DFT results

The (001) surface of NiFe2Se4 in C2/m (5.2 Å film) was studied in PBEsol, where its work function φ equals 4.88 eV.
Within vdW-DF-cx, a (0001) film of Mg4IrCu2 (about 14 Å thick (on the ordered crystal's own axes), with Al for the outermost Mg) is found to have a work function φ of 4.49 eV.
The (100) surface of stannite Cu2HgGeS4 in I-42m (10.9 Å film) was studied in r²SCAN, where its work function φ equals 6.17 eV.
Within TASK, the (101) surface of TiW2 in I4/mmm (11.9 Å film) is found to have a work function φ of 3.48 eV.
Within PBEsol, the (0001) surface of MnNi3 in R-3m (16.2 Å film) is found to have a work function φ of 5.00 eV.
Within r²SCAN, the (110) surface plane of GaAg2PdF6 in #2 (9.7 Å film) (remark: doubtful: the cells may differ in a second way, such as a distortion that only some of them made, so their differences needn't come from the stated change) is found to have a work function φ of 6.07 eV.
A (010) film of Nb2C (about 8 Å thick, with V for the outermost Nb) was studied in r²SCAN, where its work function φ equals 3.75 eV.
Within PBEsol, the (10-10) surface plane of BiAu in #194 (11.9 Å film) is found to have a work function φ of 4.02 eV.